Calculated properties

orthorhombic Al1 In2 N3 (No. 36)
functional: Boltzmann equation in the hybrid HSE06
relative coherence contribution to the lattice thermal conductivity at 300 K (BTE, HSE06): 0.16 %
max/min LTC anisotropy at 300 K (DFT-HSE06 + BTE): 1.18
smallest eigenvalue of κ_lat (HSE06, phonon BTE, T = 300 K): 47.70 W/m·K
average fractional linewidth Γ/ω at T = 300 K from the HSE06 phonon BTE: 0.36 %
mean phonon thermal conductivity at 300 K from Boltzmann transport with the HSE06 hybrid functional: 52.79 W/m·K
directionally averaged HSE06 κL at 300 K with 20 nm grains: 5.9 W/m·K